Calculated properties

| Crystal | Space group | Method | Remark | Result |
|---|---|---|---|---|
| trigonal cadmium zinc oxide (CdZn₃O₄) | P3m1 | HSE06 + SOC | - | intrinsic σ/τ along the a axis at 900 K 0.00023 ×10¹⁸ per Ω m s; σc/τ (undoped, 900 K) 0.00022 ×10¹⁸ per Ω m s |
| monoclinic Ag2 Ge1 Hg1 Se3 Te1 | Cm | r²SCAN + SOC | The undoped crystal's own electrons and holes change the coefficient by 10 μV/K or more up to 10¹⁹ per cm³ at 300 K, up to 10²⁰ at 600 K and up to 10²⁰ at 900 K, and the second set's often at heavier doping and lower temperature too. Those values, of which some even have their sign reversed, hang on the gap, and on giving electrons and holes the same relaxation time. r2SCAN usually makes a gap too narrow. HSE06 gives these bands a gap of 0.35 eV | undoped electrical conductivity over relaxation time along the best-conducting direction at 300 K 1.0 ×10¹⁸ per Ω m s; undoped electrical conductivity over relaxation time along the best-conducting direction at 600 K 2.9 ×10¹⁸ per Ω m s; undoped electrical conductivity over relaxation time along the best-conducting direction at 900 K 5.3 ×10¹⁸ per Ω m s; intrinsic conductivity per relaxation time σ/τ at 300 K along the second most conductive axis 0.43 ×10¹⁸ per Ω m s; intrinsic conductivity per relaxation time σ/τ at 600 K along the second most conductive axis 1.5 ×10¹⁸ per Ω m s; intrinsic conductivity per relaxation time σ/τ at 900 K along the second most conductive axis 3.1 ×10¹⁸ per Ω m s |